DFT results

We ran r2SCAN on a (100) slab of Ca-Rh-Al compound CaRh<sub>2</sub>Al<sub>2</sub> (P4/nmm) (film thickness 4.3 Å) and found that its density of states N(E) averaged over approximately E<sub>F</sub> ± 0.2 eV is 0.590 states/eV per atom. We ran r²SCAN+rVV10 on the (11-20) surface of RbNbCl6 (R-3m) (4.8 Å film) and found that its E<sub>vac</sub> − E<sub>CBM</sub> is 5.13 eV. When the (11-20) surface of Zn2InSb2 (P-3m1) (6.5 Å film) is calculated with HSEsol+SOC (remark: doubtful: it includes the strain energy of another functional's geometry), the surface energy per unit area is 0.53 J/m². When Ga substituting for Ge in Cr3Ge (Pm-3n) (1 in 8) is calculated with PBEsol, the energy of substitution is 0.33 eV. We ran r2SCAN on gallium incorporated on the aluminum sublattice (Ga<sub>Al</sub>) (site 3 of 4) in titanium molybdenum aluminum nitride (Ti<sub>5</sub>Mo<sub>3</sub>Al<sub>4</sub>N<sub>4</sub>) (P3m1) (with 8.33% gallium) and found that its cell parameter a is 2.973 angstrom, its unit-cell edge length c is 27.13 angstrom, its average nearest-neighbor distance at the 12-coordinate dopant site is 2.871 angstrom and its relative change in volume per atom is 0.008 %. When MgAg2GeO4 (I-4) is calculated with r2SCAN, the orientationally averaged effective hole mass (harmonic average) is 2.672 m₀. When a (110) slab of francium sodium iron chloride (Fr<sub>2</sub>NaFeCl<sub>6</sub>) (Fm-3m) (film thickness 14.6 Å) is calculated with PBEsol, the E<sub>vac</sub> − E<sub>CBM</sub> is 5.65 eV. We ran r²SCAN+SOC on silicon incorporated on the germanium sublattice (Si<sub>Ge</sub>) in calcium silver germanide (Ca<sub>4</sub>Ag<sub>3</sub>Ge) (R-3m) (substituted fraction x = 1/4) and found that its density of states N(E) averaged over approximately E<sub>F</sub> ± 0.4 eV is 0.416 states/eV per atom. When a neutral chromium-on-molybdenum antisite (Cr<sub>Mo</sub>) (next to 2 Cr, 8 Ir and 2 Mo) in Mo-Cr-Ir compound Mo<sub>2</sub>CrIr<sub>5</sub> (Amm2) (32-site supercell) is calculated with r2SCAN, the density of states N(E) averaged over approximately E<sub>F</sub> ± 0.4 eV is 0.674 states/eV per atom. When yttrium zinc telluride (Y<sub>6</sub>ZnTe<sub>2</sub>) (P-62m) is calculated with r2SCAN, the cell parameter a is 8.405 angstrom and the unit-cell edge length c is 4.073 angstrom. We ran PBEsol on a (100) slab of Pt-Al compound Pt<sub>8</sub>Al (around 8 Å thick, {110} surface in the parent cubic setting, substitutional Cu on the outermost Pt sites) and found that its work function Φ is 4.56 eV. We ran PBEsol on Cu8Si (I4/mmm) and found that its bulk modulus B<sub>0</sub> is 169 GPa.